| Formula | Symmetry | System | Theory | Result |
|---|---|---|---|---|
| CdSe | P4_2/mnm | - | HSE12 | lowest zone-centre optic mode frequency (negative when imaginary) 17.49 cm⁻¹ |
| RbLiSnCl6 | P312 | pressurized to 4 GPa | LDA | calculated band gap 2.76 eV |